Crystal, Symmetry, Theory, Result
monoclinic Y6Rh2S, P2_1/c, r2SCAN, worst-axis resistivity scaling figure of merit ρ0 × λ 39.7 ×10⁻¹⁶ Ω m²; current spin polarization -14 %
orthorhombic Ba2Pt3Zn5, Ibam, r2SCAN, worst-axis resistivity scaling figure of merit ρ0 × λ 29.5 ×10⁻¹⁶ Ω m²